ZrO₂ (zirconium oxide) (space group R3̄m) was studied in r2SCAN+D3(BJ), where its lowest optical phonon at the zone centre (negative if imaginary) equals 118.5 cm⁻¹.